reaction CuCl* → Cu* + Cl* on Al/Cu-terminated θ-CuAl2(101); r²SCAN+rVV10//rev-vdW-DF2 (remark: the same calculation in rev-vdW-DF2 missed its lab check; it probably has a faster way to split); transition-state energy relative to the adsorbed reactant: 0.06 eV; ETS relative to the gas-phase reactant: -3.95 eV
amorphous indium-gallium oxide (1:1 In:Ga), O atom (bonded to 2 In and 1 Ga; 3.20 Å from the defect) at interstitial H (charge +1; as a hydroxyl; nearest metals In at 2.6 Å, In at 2.6 Å, In at 3.0 Å, In at 3.4 Å and In at 3.4 Å); LAK on r²SCAN geometries (remark: such values missed their lab check; a learned potential made the glass); C_Q (e²qQ/h) of ¹⁷O: 4.98 MHz
a-Si₂N₂O (1.7 NH₂ nm⁻², 3.4 OH nm⁻², 3.4 NH nm⁻²), etch step (*O)2Si(OH)2 + H2O(g) + H2O(g) → (*O)Si(OH)3 + *OH + H2O(g) (H2O breaking the Si-O back bond, with a second H2O as the proton's relay; once the site has reacted with 1 H2O), initial coordination shell of the reacting Si: 4 O at 1.61, 1.62, 1.64 and 1.65 Å, scissile bond 1.65 Å, supercell area 1.18 nm²; HSE06-D3(BJ)//r²SCAN+rVV10 (remark: one patch of a glass that a learned potential made; one site of one small amorphous model; the reference surface relaxed to a lower form; the surface is metastable, as it has a lower form); theoretical initial thin-slab band gap including surface states: 5.21 eV; vacuum-aligned HOMO level of the starting slab: -6.57 eV; lowest unoccupied orbital energy of the initial slab on the absolute vacuum scale: -1.35 eV; theoretical Eg of the thin slab at the TS, surface states included: 5.20 eV
AlNi (space group No. 221), free-standing 5.06 nm thick (110) film, 25-atomic-layer-thick film; PBEsol on rescaled r²SCAN geometries; N(EF): 0.411 states/(eV atom)
rutile SnO₂, Y_Sn, charge 0, spin 1/2, about Cs symmetry, nucleus: O with 2 Sn at 2.14 to 2.15 Å and 1 Y at 2.38 Å, with the most spin; HSE06; oxygen-17 hyperfine interaction tensor eigenvalue closest to zero: 77.4 MHz; ¹⁷O A-tensor eigenvalue of intermediate magnitude: 80.7 MHz; oxygen-17 hyperfine interaction tensor eigenvalue farthest from zero: -307 MHz; core contribution to the ¹⁷O Fermi contact term: 110 MHz
MgO, V_Mg-F_O associate, charge 0, spin 1/2, about C4v symmetry, nucleus: Mg with 6 O at 2.01 to 2.23 Å, 2.23 Å from the atom with the most spin; HSE06 (remark: HSE06, which gave the structure, may spread the hole too far); ²⁵Mg NQCC: 6.01 MHz; quadrupole asymmetry parameter: 0.00; N↑ − N↓ in the atom's Voronoi cell: 0.008 electrons; Ns↑ − Ns↓ in the atom's PAW sphere: -0.002 electrons; p contribution to the site's PAW-sphere spin magnetisation: 0.001 electrons; d contribution to the site's PAW-sphere spin magnetisation: 0.003 electrons
bare Cu(110), ordered monolayer of the carboxylic acid C9H18O2 (R-COOH → RCOO* + ½ H2, R = octyl), 4.46 molecules per nm², 2 per cell; rev-vdW-DF2 (remark: not checked against measurements); work function of the surface without the monolayer: 4.72 eV
TiN(111) with NH adsorbed at 100% of the lattice positions that the next N atoms would occupy, C atom (bonded to H and 2 C) of intact adsorbed hexafluoroacetylacetone (enol), coverage 1.08 × 10¹⁴ cm⁻²; RPBE ΔSCF on r²SCAN+rVV10 geometries (remark: not checked against measurements; an idealized termination; a bond of the surface opens); core-level C 1s binding-energy shift (relative to C bonded to H and 2 C in gaseous Hhfac, after adding the adsorbate-free surface's work function): -4.36 eV
Si(111), with one F on each top Si atom, 1.15 nm² cell; HSE06//r²SCAN+rVV10; Ev of the slab's upper half relative to E_vac: -7.07 eV; conduction band edge of the slab's upper half on the absolute (vacuum) scale: -5.47 eV
F_i in a-In-Ga-Zn-O (In:Ga:Zn = 1:1:4), at a site where it rests at charge -1 as a fluoride ion, with F bonded to Zn at 2.10 Å, Zn at 2.19 Å, Zn at 2.24 Å, In at 2.49 Å, Fermi level at the conduction band minimum, against ½F2; HSE06 (relaxed in HSE06) (remark: a learned potential made the glass; not checked against measurements; one site in one model; may include the glass's own relaxation; includes a lasting rearrangement of the glass); E_form, charge state -1: -3.47 eV
Ge-Ge bond oxidation of GeH(GeH₃)₂-GeH₃ (germanium cluster model) by H₂O₂ with F⁻ in aqueous solution, microsolvated by 3 additional waters, 1 M etchant with its components preassociated, oxidation in a single step; PBE0-D3(BJ)/SMD//B3LYP-D4 (remark: this method missed its lab check; ωB97M-V's barriers for Ge and SiGe are far above those from measured etch rates); Gibbs free energy barrier at 25 °C (largest rise from the reactants or any preceding minimum): 152.7 kJ mol⁻¹; log10 of the pseudo-first-order Eyring rate constant per bond in s⁻¹ at 25 °C and 1 mol/L preassociated etchant: -14.0
a 4-atom Pt cluster on bare RuO2(110), lowest heaped or upright form; PBEsol (remark: the slab's magnetism may be an artefact); minimum Pt–Pt distance within the cluster: 2.46 angstrom; min. distance to a surface oxygen atom: 1.98 angstrom; Bader net charge on the supported cluster (positive = electron-deficient): 0.76 e; net spin magnetization of the cluster by Hirshfeld partitioning: 0.8 μB; adhesion energy from a single-point free-cluster reference at the supported geometry (positive if bound): 7.39 eV
AlIn₃As₄ (space group No. 215), Be_In, ordered alloy; r²SCAN+rVV10; net atomic charge of Be from Bader analysis, defect charge state -1: 1.58 e
bare, distorted (100) surface of cubic TaN, surface Ta atom (bonded to 5 N, and to C of the adsorbate; 0.6 Å below the adsorbate-free surface's top heavy atom; one of 2 alike) beside intact adsorbed CoCp2, coverage 0.65 × 10¹⁴ cm⁻²; r²SCAN+rVV10 (remark: the thin slab distorts; the surface is metastable, as it has a lower form; partly dissociated, with a bond stretched by over 18%); distance from Ta to its nearest bonded N neighbour: 2.19 angstrom; longest Ta–N bond length: 2.29 angstrom; bond length between surface Ta and adsorbate C: 2.36 angstrom
the reaction SiCl2I* → SiClI* + Cl* on Si/Ti-terminated Ti5Si3(0001); optB88-vdW//rev-vdW-DF2 (remark: the same calculation in rev-vdW-DF2 missed its lab check; the program warned about an electronic state; the barrier may be too low, as DFT didn't follow the whole path); transition-state energy relative to the adsorbed reactant: 0.55 eV
ZrSi₂ (space group No. 63), Ar trapped at a vacancy of Zr, Ar in 10-fold Si coordination; PBEsol on rescaled r²SCAN geometries (remark: not checked against measurements); interstitial Ar–vacancy binding energy without zero-point correction (positive = attractive): 3.63 eV; Eb(Ar–vacancy) for interstitial Ar (positive = bound, incl. r²SCAN ZPE): 3.63 eV
antiferrodistortive TiSrO₃, Hᵢ-Mg_Ti associate, charge 0, spin 1/2, about C1 symmetry, nucleus: Ti with 6 O at 1.85 to 2.08 Å, 2.02 Å from the atom with the most spin; HSE06 (remark: this charge is never the stable one; some of the distortion may be the host's own); p contribution to the site's PAW-sphere spin magnetisation: -0.004 electrons; d contribution to the site's PAW-sphere spin magnetisation: -0.030 electrons
initially bare Ru(0001), then modified (added F: 1.3 per nm²), recoil ejection of F from the surface, kick along the outward normal to the F atom, which has 3 F-Ru bonds to the surface and is outermost, 0.76 nm² cell at 0 K, one trajectory after a recoil of 4.323 eV; r²SCAN molecular dynamics (remark: the fragment may still share charge with the slab where its flight was stopped); strongest attractive force pulling the fluorine atom back towards the surface: 2.30 eV/Å; upward shift of the fluorine atom where the force is largest: 0.62 angstrom; off-normal flight angle at the point of F escape: 0 deg; in-plane kinetic energy of F on leaving the surface: 0.00 eV; slab kinetic energy as the F atom clears the surface: 0.04 eV; max. displacement in the slab as the F gets clear: 0.05 angstrom
4H-SiC (space group No. 186), Cᵢ-C_Si associate, 4H polytype, charge -1, spin 1/2, on the quasi-cubic site of Si, about Cs symmetry, nucleus: Si with 4 C at 1.88 Å, 2.72 Å from the atom with the most spin, mean of 2 alike; PBEsol on HSE06 geometries (remark: the isotropic part lacks core polarization); ²⁹Si a_iso: -60.8 MHz; ²⁹Si anisotropic HFCC A_aniso (A∥ = A_iso + 2A_aniso): -3.31 MHz
reaction Sc(Me-amd)Cp2* → Sc(CH3NC(CH3)NCH2)Cp2* + H* on Al/Sc-terminated Al3Sc(111) precovered with 15.3 Al per nm², 2.03 nm² cell, Me-amd: N,N'-dimethylacetamidinate; rev-vdW-DF2 (remark: this method missed its lab check on clean surfaces' barriers; the surface itself rearranges; the layer rearranges into a higher form than its reference, and a lower one may exist; the clean surface was searched harder than the layer; only an estimate, as no saddle converged); change in apparent activation energy relative to the clean surface, both measured from the gas phase: 0.53 eV
fully H-terminated diamond(111) (1 ML, one H per top-layer C), etch step (*C)3CH + CH3(g) → (*C)3C• + CH4(g) (CH3• taking H), 0.88 nm² slab model; transition-state theory on HSE06-D3(BJ)//r²SCAN+rVV10 with a CCSD(T) cluster correction (remark: this method missed its lab check on barriers; semilocal DFT tends to lower or remove radicals' barriers); log10 of the rate of passage through the TS in s⁻¹ per free site from the gas-phase reactant at 1 Torr and 25 °C: -3.5; log10 of the rate of passage through the TS in s⁻¹ per free site from the gas-phase reactant at 1 Torr and 250 °C: -0.4; log10 of the rate of passage through the TS in s⁻¹ per free site from the gas-phase reactant at 1 Torr and 600 °C: 1.5
zinc-blende BN, Hᵢ-V_B associate, charge 0, spin 1, about C3v symmetry, nucleus: N with 4 B at 1.56 to 1.58 Å, 2.46 Å from the atom with the most spin, mean of 6 alike; r²SCAN on HSE06 geometries (remark: in a test radical the isotropic part was over 25% off the all-electron value); a_iso(¹⁴N): 3.45 MHz; dipolar hyperfine coupling T of ¹⁴N (A∥ = A_iso + 2T): 1.34 MHz
GaN(10-10), with one NH2 on each top Ga and one H on each top N, after adsorbing 1.0 HF per nm², removal of one surface atom as NH3(g), 0.99 nm² cell; r²SCAN+rVV10 (remark: not checked against measurements; an upper bound); energy cost of removal at the easiest site found, with any ligands abstracted from the surface: 0.45 eV
reaction C2* → 2 C* on Ru/Si-terminated CsCl-type RuSi(110) precovered with 12.3 Si per nm², lateral cell area: 0.97 nm²; RPBE//rev-vdW-DF2 (remark: the saddle has no imaginary mode on a rigid slab); activation energy of the reverse reaction from the separately adsorbed products: 1.35 eV
F-43m GaSb with [Si_Ga] = 1.1×10²¹ cm⁻³ (6.25% of Ga sites), regular array of uncharged dopant atoms, r2SCAN+rVV10-optimized cell of the undoped host, spin-orbit effects omitted; LAK on r²SCAN geometries (remark: not checked against measurements); EF − EC (rigid-band approximation, undoped host at the same electron concentration): 0.571 eV; Fermi-level DOS of the undoped crystal in the rigid-band approximation (RBA) at the same electron density n: 6.7e+21 per eV per cm³
MgZn3Se4 (space group P-43m), interstitial F, an ordered alloy; DD-RSH-CAM (remark: a lower state may be missing; this method missed its lab check); maximum stable charge state, q_max: 1 e; lowest stable defect charge state: -1 e
α-cristobalite SiO2(101) with 4.9 single silanols per nm², band of the torsion of OH bonded to Si (one mode per cell) at the reacting site before the step O-HfCl3* + MeNH2 → O-HfCl2(NHMe)* + HCl (earlier: HfCl4 binds at O-H and loses Cl as HCl), 1.6 nm² cell; PBEsol (remark: not checked against measurements); per-cell infrared absorption intensity for light polarized normal to the surface: 4.5 km/mol
wurtzite ZnO(10-10) face after fluorination to 11.9 F atoms per nm², F atom (in F6W; bonded to W; one of 2 alike) of reacted WF6 (split into F5W (on O and Zn) and F (on Zn)), coverage 0.75 × 10¹⁴ cm⁻²; r²SCAN on r²SCAN+rVV10 geometries (remark: the surface is metastable, as it has a lower form; other products may be lower; less sure, as electrons probably drifted into a level that the hole pulls down); QTAIM charge of F in the presence of the core hole, including the hole's charge: 0.07 e; adsorbate Bader electron gain in the core-hole state (overstates charge transfer): 0.27
rupture of the silicon-silicon bond in SiH(OSiH₃)(SiH₃)-SiH₃ (a molecular model of native oxide on Si) on attack by the HF₂⁻ ion in water, microsolvated by 3 extra waters, 1 mol/L etchant, associative route; ωB97M-V/SMD//B3LYP-D4 (remark: this method missed its lab check; no saddle was found, so a constrained structure stands in for it); electronic energy of the first transition state (Si-F bond formation) relative to the separated reactants: -31.1 kJ mol⁻¹
NbC (space group No. 225), F trapped at a vacancy of C, 6 Nb and 12 C around the F atom, energy to form the vacancy counted, F₂ gas as the F source, removed C placed in a pure C reservoir; r²SCAN+rVV10 on rescaled r²SCAN geometries (remark: not checked against measurements; the defect's cell may have distorted, which slightly raises its energy); energy of solution ΔE_sol (ZPE not included): -2.67 eV; solution energy including r2SCAN zero-point energy: -2.67 eV
amorphous phase of In-Ga-Zn-O with 4:1:1 cation stoichiometry, In atom (bonded to 6 O; 3.72 Å from the defect) at an O vacancy with one H 3.6 Å away (charge -1; as H on metal; the missing O was bonded to 2 In, 1 Ga and 1 Zn; the metals nearest to the vacant site are Zn at 1.8 Å, In at 1.8 Å, Zn at 2.5 Å, In at 2.7 Å and In at 3.5 Å); r2SCAN (remark: not checked against measurements; a learned potential made the glass; it may ionize in a larger cell; metals trap two of the electrons, and in HSE06 such forms are almost never as stable as charge +1; without the cell's charged background, about 0.2 eV higher per unit of positive charge; with the core hole its sign may differ); initial-state In 1s core-level shift (CLS) from the mean In binding energy in the defect-free film: -0.16 eV; In 1s binding energy shift in the initial-state approximation, relative to the same atom without the defect: 0.07 eV
near-interface Ga vacancy, SiO₂ on (1-100) GaN, 3.4 Å into the GaN from interface 2, at a site bonded to 4 N, Fermi level at the VBM of GaN, against α-Ga; HSE06 (remark: one site in one model; the defect moves or rebonds away from this site; not converged with the cell's size; a hybrid's energy for a metal is a doubtful reference; not checked against measurements); E_form(q = +4): 5.00 eV